First-principles data

| Formula | Symmetry | System | Theory | Remark | Ionization potential [eV] |
|---|---|---|---|---|---|
| Na<sub>3</sub>BrI<sub>2</sub>(110) surface | No. 139 | t<sub>film</sub> = 15.7 Å | BLYP | - | 5.84 |
| SrCaZn<sub>2</sub>Sn<sub>2</sub>(11-20) surface | No. 156 | t<sub>film</sub> = 4.7 Å | PBEsol | - | 3.14 |
| gadolinium pyrogermanate (Gd<sub>2</sub>Ge<sub>2</sub>O<sub>7</sub>) | No. 12 | (110) surface plane, t<sub>film</sub> = 11.1 Å | PBEsol | - | 6.21 |
| Cd<sub>2</sub>Zn<sub>3</sub>S<sub>3</sub>Se<sub>2</sub>(11-20) surface | No. 160 | t<sub>film</sub> = 6.0 Å | HSE06 | - | 6.42 |
| V2AgO6 | P-1 | (100) surface, 3.5 Å film | HSE06 | - | 7.41 |
| W<sub>2</sub>S<sub>3</sub>Te | No. 12 | two-dimensional (2D) nanosheet, 1-layer | HSE06+D3(BJ) | doubtful | 6.21 |
| Fr2MgF4 | I4/mmm | (100) surface, 4.2 Å film | PBEsol | - | 6.24 |
| CuCd2InS4 | I-42m | (100) surface, 8.5 Å film | r2SCAN | - | 5.06 |
| Hf<sub>2</sub>Pt<sub>3</sub>S<sub>7</sub>Se<sub>3</sub> | - | neutral Pt-on-Hf antisite (next to 1 S and 5 Se) in a sheet, 30 atoms per supercell | PBEsol | doubtful | 5.59 |
| Pb<sub>4</sub>GeTe<sub>5</sub>(100) surface | No. 79 | t<sub>film</sub> = 15.0 Å | HISS | - | 5.13 |
| Ga<sub>2</sub>TeSe | No. 62 | two-dimensional (2D) nanosheet, 1-layer | rVV10 | - | 5.62 |
| ZrPtSe<sub>4</sub> | No. 12 | two-dimensional (2D) nanosheet, 1-layer | LDA | - | 5.47 |
| HfZrS<sub>4</sub> | No. 15 | two-dimensional (2D) nanosheet, 2-layer stack | r2SCAN+D3(BJ) | - | 6.73 |
| scheelite strontium tungstate(101) surface | - | t<sub>film</sub> = 14.8 Å | HSE06 | - | 6.94 |
| Ba2NF | R-3m | (10-10) surface, 3.4 Å film | HSE03 | - | 1.60 |
| TaAsO<sub>5</sub> | - | slab model of the (100) surface, around 10 Å in thickness, indices relative to the ordered structure's axes, outermost O exchanged for Se | HSE06 | - | 6.11 |
| ilmenite-type ZnSnO3 | R-3 | (11-20) surface, 5.3 Å film | r2SCAN | - | 7.10 |
| SrN<sub>6</sub>(010) surface | No. 70 | t<sub>film</sub> = 5.7 Å | HSE06 | - | 6.55 |
| In<sub>5</sub>P<sub>2</sub>As<sub>3</sub>(100) surface | No. 119 | t<sub>film</sub> = 6.4 Å | HSE06 | - | 5.36 |
| Co<sub>2</sub>Ge<sub>3</sub>O<sub>8</sub>(100) surface | No. 12 | t<sub>film</sub> = 4.8 Å | r2SCAN+rVV10 | - | 4.90 |
| CsTl<sub>2</sub>NbTe<sub>4</sub>(001) surface | No. 121 | t<sub>film</sub> = 9.0 Å | HSE06 | - | 5.76 |
| In<sub>3</sub>AlAs<sub>4</sub>(11-20) surface | No. 156 | t<sub>film</sub> = 8.4 Å | HSE06 | - | 5.60 |
| ReCr<sub>2</sub>O<sub>6</sub>(101) surface | No. 136 | t<sub>film</sub> = 8.0 Å | vdW-DF-C09 | - | 4.28 |
| Rb<sub>2</sub>MgHF<sub>3</sub> | - | slab model of the (100) surface, t<sub>film</sub> ≈ 10 Å, surface ∥ parent {100}_tet, K replacing the outermost Rb | HSEsol | - | 5.61 |